DFT (r2SCAN) gives rubidium hexatitanate (C2/m) (at a temperature of 300 K) a cubic-to-harmonic force ratio in percent at classical thermal displacements of 14, a four-phonon percentage of the total scattering rate of heat-carrying phonons of 7 and a percentage of lattice thermal conductivity from wave-like tunnelling of 16.
DFT (r2SCAN) gives ordered Hf0.75Ti0.25O2 (P-1) (at a temperature of 300 K) a cubic-to-harmonic force ratio in percent at classical thermal displacements of 12, a four-phonon percentage of the total scattering rate of heat-carrying phonons of 9 and a percentage of lattice thermal conductivity from wave-like tunnelling of 14.
DFT (r2SCAN) gives Ca9F14O2 (P-3) (at a temperature of 300 K) a cubic-to-harmonic force ratio in percent at classical thermal displacements of 18, a four-phonon percentage of the total scattering rate of heat-carrying phonons of 9 and a percentage of lattice thermal conductivity from wave-like tunnelling of 27.
DFT (r2SCAN) predicts that C5Ti8 (R-3m) (at a temperature of 600 K) has a cubic-to-harmonic force ratio in percent at classical thermal displacements of 16, a four-phonon percentage of the total scattering rate of heat-carrying phonons of 3 and a percentage of lattice thermal conductivity from wave-like tunnelling of 1.